Within r2SCAN, an O vacancy with added NH near the interface of orthorhombic Hf0.5Zr0.5O2(100) on amorphous SiO2 (0.3 Å into the orthorhombic Hf0.5Zr0.5O2 from interface 1) (remark: one site in one model; a metastable level in HSE06; the same calculation in HSE06 missed its lab check) is found to have a transition level above valence band of orthorhombic Hf0.5Zr0.5O2 (+1/0) of 0.46 eV.
a missing oxygen atom near the interface of o-Hf0.5Zr0.5O2(100) on a-Al2O3 (4.6 Å from interface 2 on the o-Hf0.5Zr0.5O2 side, site with 1 Hf and 2 Zr neighbours) was studied in TASK (remark: one site in one model; the same calculation in HSE06 missed its lab check), where its transition level above valence band of orthorhombic Hf0.5Zr0.5O2 (+2/+1) equals 3.17 eV, its transition level above valence band of orthorhombic Hf0.5Zr0.5O2 (+1/0) equals 3.72 eV and its transition level above valence band of orthorhombic Hf0.5Zr0.5O2 (0/-2) equals 4.75 eV.